Q: What does rev-vdW-DF2 give for Al(CH3)2Cp adsorbed on Al-terminated γ-TiAl(110) (remark: some starts fell apart, so it may be short-lived)?
A: The d_min(Al_ads-Al_surf) is 2.60 angstrom, the shortest adsorbate-to-substrate Al–Ti bond distance is 2.83 angstrom, the shortest adsorbate-to-substrate C–Al bond distance is 2.28 angstrom, the r_max(Al–C), adsorbate-internal bonds is 2.17 angstrom and the maximum C-C bond length within the adsorbate is 1.45 angstrom.

Task: estimate the rev-vdW-DF2 result for Al(C2H5)Cp adsorbed on Al-terminated θ-CuAl2(001) (remark: a bond is so stretched that an adsorbate may be little more than its pieces).
Answer: d_min(Al_ads-Al_surf) 2.60 angstrom, shortest adsorbate-to-substrate C–Al bond distance 2.02 angstrom, intra-adsorbate Al–C bond length 2.00 angstrom and maximum C-C bond length within the adsorbate 1.56 angstrom

Q: What does rev-vdW-DF2 give for Al(CH3)2 adsorbed on Al3Sc(111) exposing both Al and Sc atoms?
A: The d_min(Al_ads-Al_surf) is 2.70 angstrom, the shortest adsorbate-to-substrate Al–Sc bond distance is 2.83 angstrom, the shortest adsorbate-to-substrate C–Sc bond distance is 2.72 angstrom, the r_max(Al–C), adsorbate-internal bonds is 2.01 angstrom and the r_max(C–H), adsorbate-internal bonds is 1.11 angstrom.

Task: estimate the rev-vdW-DF2 result for adsorbed AlH2F on Al-terminated RuAl(100).
Answer: d_min(Al_ads-Al_surf) 2.58 angstrom, shortest adsorbate-to-substrate Al–Ru bond distance 2.60 angstrom, shortest adsorbate-to-substrate F–Al bond distance 1.88 angstrom, shortest adsorbate-to-substrate H–Al bond distance 1.77 angstrom, intra-adsorbate Al–F bond length 1.84 angstrom and r_max(Al–H), adsorbate-internal bonds 1.75 angstrom